| crystal | symmetry | case | method | remark | result |
|---|---|---|---|---|---|
| 2H-WSe2 | P63/mmc, no. 194 | Ir-for-W substitution (Ir_W) | DD-RSH-CAM | - | E_ZPL (electron capture, initial charge +1) 0.88 eV; lattice relaxation energy for electron capture by the +1 charge state 0.08 eV; ⟨ħω⟩ (e⁻ capture, initial q = +1) 19 meV; lower bound on the Huang–Rhys factor S for electron capture in charge state +1 4.4; classical CC-diagram barrier to nonradiative electron trapping by a defect of charge +1 1.88 eV; PL peak position for radiative electron capture by the +1 charge state 0.80 eV |
| a-In–Ga–Zn–O with cation ratio In:Ga:Zn = 10:1:1 | - | In atom (bonded to 5 O and 1 H; to 6 O without the defect; 2.12 Å from the defect) at an O vacancy holding one H (charge -1; as H on metal; the missing O was bonded to 4 In; nearest metals In at 1.7 Å, In at 1.9 Å, In at 2.2 Å, In at 3.1 Å and In at 3.7 Å) | LAK on r²SCAN geometries | such values missed their lab check, which had only other elements; a learned potential made the glass; it may ionize in a larger cell; metals trap two of the electrons, and in HSE06 such forms are almost never as stable as charge +1 | ¹¹⁵In NQCC (C_Q) -155 MHz |
| gas-phase dissociation B(OMe) → B + OCH3 | - | - | PBE0-D3(BJ)//ωB97X-D3(BJ) | not checked against measurements | ΔE_diss(0 K) 6.10 eV |
| neutral Kr atom interacting with a neutral In atom in vacuum | - | lowest electronic state found, head-on collision, vs. center-of-mass energy | scalar-relativistic r²SCAN | not checked against measurements | minimum approach distance at an energy of 1000 eV 0.676 Å; minimum approach distance at an energy of 3000 eV 0.4759 Å |
| amorphous Al2O3 surface with an OH density of 7.2 nm⁻² | - | HfCl4 adsorbed, slab cell with a surface area of 1.11 nm² | r²SCAN+rVV10 | includes a surface proton's move; one patch of a glass that a learned potential made; the slab has a lower form | dipole moment change per cell upon adsorption (positive end outward = positive) -0.83 e Å; zero-point energy (ZPE) contribution to the adsorption energy 0.08 eV; harmonic adsorption entropy at 250 °C and 1 bar -199 J/(mol K) |
| clean W(110) | - | reaction Mo(NtBu)2(NMe2)2 → Mo(NtBu)(NMe2)2* + NtBu* (Mo(NtBu)2(NMe2)2 = bis(tert-butylimido)bis(dimethylamido)molybdenum) at a full inhibitor layer of aniline (bound by aniline → C6H6N* + ½ H2; 2.0 per nm²), cell footprint 1.48 nm², gas pressure set to 10 Pa | transition-state theory on optB88-vdW//r²SCAN+rVV10 | not checked against measurements; an unconfirmed saddle; with estimated vibrations | log10 of the rate constant from the adsorbed state in s⁻¹ at 250 °C -14.1 |
| gaseous Si(tBu)(OMe)3 | - | - | PBE0-D3(BJ) | - | distance from the central Si to the ligand C atom 1.867 Å; shortest Si–O bond distance between the central atom and a ligand 1.631 Å; longest Si–O coordination distance at the Si center 1.642 Å; partial charge on the central Si from IAO population analysis 1.65 e; q_Bader(Si), central atom 3.15 e |
| reaction HCl + GeCl2(OH)(OGeH3) → GeH3(OH) + GeCl3(OH) in aqueous solution | - | 1 M in pure H2O, no dissociation, no explicit solvent waters | LC-ωPBE-D3(BJ)/SMD//B3LYP-D4 | checked against only a few measurements | reaction Gibbs energy ΔrG at 25 °C -16.8 kJ/mol |
| Ag2ScAl | Fm-3m, no. 225 | - | r²SCAN + SOC | not checked against measurements | λep 0.337; transport lambda from the Eliashberg transport spectral function, 2∫α²_trF(ω)/ω dω 0.366; logarithmic average phonon frequency ω_log 11.6 meV |
| metal–ferroelectric–metal stack (P4mm PbTiO3 (001) film, RhAl (001) electrodes with Rh termination, short-circuited) | - | film: 17 cation layers, termination: TiO2, electrodes: RhAl (CsCl prototype) strained to the film, model: abrupt single-domain | TASK on r²SCAN+rVV10 geometries | the same calculation in r2SCAN+rVV10 missed its lab check; the electrode is strained by up to 7.8%; carriers spilled into the film in r2SCAN+rVV10, so barriers and fields reflect a pinned band edge, not the interface; includes any change in the interface's bonding | ferroelectric modulation of the electron barrier height (polarisation away from minus towards the electrode) 1.30 eV |
| Cu | Fm-3m, no. 225 | brittle cleavage parallel to the (110) crystallographic plane, split where the atomic layer spacing is 1.26 Å | r²SCAN | - | rigid-body separation energy E_sep at a crack opening of 1.05 Å 1.942 J m-2; rigid-body separation energy E_sep at a crack opening of 1.4 Å 2.512 J m-2; rigid-body separation energy E_sep at a crack opening of 1.9 Å 3.068 J m-2; rigid-body separation energy E_sep at a crack opening of 2.6 Å 3.482 J m-2; rigid-body separation energy E_sep at a crack opening of 3.6 Å 3.698 J m-2; ideal work of separation (rigid, fully separated) 3.770 J m-2 |
| monoclinic HfO2 | P21/c | P on O's site, on the O site with 3 Hf neighbours at a mean 2.08 Å, net spin 0 μB at charge +1 and 1 μB at charge 0 | DD-r²SCAN | it has rearranged away from the named sites; a lower electronic state was found; one charge is never the lowest (negative U); the host also self-traps holes; such values missed their lab check | emission bandwidth at 0 K for hole capture by a center of charge 0 0.45 eV |
| Ru | P63/mmc, no. 194 | Re_Ru at the (0001) I1 stacking fault | RPBE on r²SCAN geometries | not checked against measurements; the reference site may not be converged | segregation energy at the site closest to the fault plane (negative = bound) 0.021 eV; segregation energy at the lowest-energy site near the fault (negative = bound) -0.023 eV |
| gas-phase protolysis Ru(EtCp)(dmpd) + HI → Ru(EtCp)I + Hdmpd | - | Hdmpd: 2,4-dimethyl-1,3-pentadiene, dmpd: 2,4-dimethylpentadienyl | transition-state theory with Eckart tunneling on ωB97M-V//ωB97X-D3(BJ) | this method missed its lab check on rates; a far lower saddle may exist | log₁₀ reaction probability per collision (100 °C, high-pressure limit) -7.5; log₁₀ reaction probability per collision (200 °C, high-pressure limit) -6.3; log₁₀ reaction probability per collision (300 °C, high-pressure limit) -6.0; log₁₀ reaction probability per collision (400 °C, high-pressure limit) -5.8 |
| reaction RhH(PF3)4(g) + AlH3(N(CH3)3)(g) → RhAl(s) + N(CH3)3(g) + 4 PF3(g) + 2 H2(g) | - | - | optB88-vdW//rev-vdW-DF2 | this method missed its lab check, putting depositions too far uphill | electronic energy of reaction -0.08 eV; reaction free energy at 200 °C with each gas at 1 bar -3.77 eV; reaction free energy at 300 °C with each gas at 1 bar -4.46 eV; reaction free energy at 400 °C with each gas at 1 bar -5.15 eV |
| GeH2(SiH3)–SiH3 + H2O (aqueous Ge–Si cleavage, SiGe cluster model) | - | +3 explicit H2O, pure H2O, direct, no adduct, not the lowest path found | ωB97M-V/C-PCM//B3LYP-D4 | this method missed its lab check; ωB97M-V's barriers for Ge and SiGe are far above those from measured etch rates | Δ‡G at 25 °C (greatest increase from the reactants or any preceding local minimum) 209.7 kJ/mol |